In the lab, bulk Si (Fd-3m) shows a smallest direct gap of 3.4 eV (298 K, at Γ). When the diamond cubic elemental silicon(110) surface (H-passivated thin film, t = 3.8 Å) is calculated with HSE, the theoretical E$_{g}$^dir is 2.877 eV. We ran HSE06@PBE on BiGaO3 (R3c) and found that its theoretical E$_{g}$^dir is 4.604 eV.